{"compound": "Nb10Ge6B", "space_group": "P-31m", "method": "r²SCAN", "mean Bader charge (Nb) [e]": 0.90, "mean Bader charge (Ge) [e]": -1.24, "mean Bader charge (B) [e]": -1.55}